According to r2SCAN meta-GGA, Tl2PdF6 in Fm-3m has a lowest zone-center optical phonon frequency (negative if imaginary) of 44.16 cm-1, an average electronic part of the relative permittivity of 2.981, a long-wavelength index of refraction (isotropic average) of 1.727 and a birefringence Δn (ne − no) of 0.000. At the HSE06 hybrid DFT level, Ir2VNbO8 in Immm shows a density of states within about 0.4 eV of the Fermi energy of 0.120 states/eV per atom and a largest local spin magnetic moment μ_spin of 1.060 μB. At the r2SCAN+rVV10 level, BiScSeTe2 in R-3m shows a heat of formation of -0.9 eV/atom. At the DFT (PBEsol) level, Cu2InPd3 in P-3m1 shows a heat of formation of -0.1 eV/atom. According to PBEsol on HSE06 bands + SOC, 2H-WSe2 in P63/mmc (at 1.5 GPa) (remark: doubtful) has an isotropic average of the electron mobility at T = 300 K of 247.5 cm² V⁻¹ s⁻¹, a mobility of electrons within the basal plane at T = 300 K of 242.2 cm² V⁻¹ s⁻¹ and a μn (∥ c, T = 300 K) of 258.1 cm² V⁻¹ s⁻¹. When WSe2 (P63/mmc) at ambient pressure is measured, the electron mobility is 100 cm²/(V s). When WSe2 (layered dichalcogenide, P63/mmc) at ambient pressure is measured, the electron mobility is 100 cm²/(V s) (in the basal plane, approximate). According to r2SCAN+D3(BJ), 2H-tantalum diselenide in P6_3/mmc (-1.6% [1-100] uniaxial strain) (remark: without LO-TO splitting) has a highest Γ-point phonon frequency of 270 cm-1. At the HSE06 hybrid DFT level, ZrCuGa2 in P4/nmm (remark: without LO-TO splitting) shows a highest Γ-point phonon frequency of 251 cm-1. At the DFT-LDA level, Pb4Ge3Sn in P3m1 shows a density of states within about 0.2 eV of the Fermi energy of 0.285 states/eV per atom, a VRH shear modulus G of 18.55 GPa, a modulus of elasticity (Hill average) of 48.77 GPa, an elastic modulus C11 of 67.28 GPa, an elastic modulus C12 of 34.39 GPa and an elastic modulus C13 of 27.55 GPa. According to rVV10, GaAl4As3Sb2 in R3m has a directional harmonic mean hole mass ⟨1/mh*⟩⁻¹ of 0.148 mₑ. At the MACE-MPA-0+D3(BJ) (machine-learned potential) level, ZnH2CdO2Cl2 in P3m1 shows an elastic modulus C44 of 8.63 GPa, a Poisson's ratio νH in the Hill approximation of 0.338, a polycrystalline longitudinal sound velocity of 3.786 km/s, a polycrystalline transverse sound velocity of 1.873 km/s and a Debye temperature ΘD from the average sound velocity of 261.3 K. According to DFT (PBEsol), Zn2GeTe4 in I-42m (+0.75% uniaxial strain along [100]) has an atomic volume of 30 Å^3/atom. At the DFT (PBEsol) level, Pt3Ta4 in P6/mmm shows an electron-phonon resistivity at 300 K of 32 uOhm cm.